DFT results

Formula & Space group & Method & Result \\
\hline
tetragonal ordered ZrGe$_{0.5}$Si$_{0.5}$O$_{4}$ & I-4, #82 & PBEsol & mean atomic volume 10.1 Å³/atom \\
orthorhombic ordered In$_{1.5}$Al$_{0.5}$NP & Pmm2, #25 & SCAN & density of electronic states g(E) within roughly 0.2 eV on either side of the Fermi level 0.064 states/eV per atom \\
CBr2S4 & Pna21 & HSE06 & calculated bandgap 2.72 eV \\
monoclinic Cs$_{2}$ZnSnTeSe$_{3}$ & Cm, #8 & r²SCAN & electron effective mass 0.58 m_0 \\